DFT results

| crystal | symmetry | theory | largest atomic moment [μB] | magnetisation [T] | size of the spin polarisation at Fermi level [%] | lead of parallel spins over the best other order [meV per magnetic atom] |
|---|---|---|---|---|---|---|
| ScFe2Rh4Hg2H | #139 | r2SCAN | 3.43 | 0.00 | 0.00 | -62.6 |